amorphous SiO2 with 4.1 OH per nm², reaction O-H* + Ir(acac)3 → O-Ir(acac)2* + Hacac (Ir(acac)3 = tris(acetylacetonato)iridium) at a full inhibitor layer of (dimethylamino)trimethylsilane (bound by SiMe3(NMe2) + H* → SiC3H9* + C2H7N; 2.8 per nm²), less one molecule per cell,, 1.45 nm² cell, gas at 10 Pa; transition-state theory on r2SCAN+rVV10 (remark: not checked against measurements; from a constrained structure, not a true saddle; one patch of a glass that a learned potential made; the slab has a lower form; the top may be a constrained point on the way into the layer; with estimated vibrations); Arrhenius activation energy of the reaction from the adsorbed state (250 °C) 1.98 eV; log10 of the prefactor of the reaction from the adsorbed state in s⁻¹ (250 °C) 10.5; log10 of the rate constant of the reaction from the adsorbed state in s⁻¹ (250 °C) -8.5; log10 of the reverse rate constant in s⁻¹ (250 °C) 5.1; log10 of the reaction probability per collision (250 °C) -20.8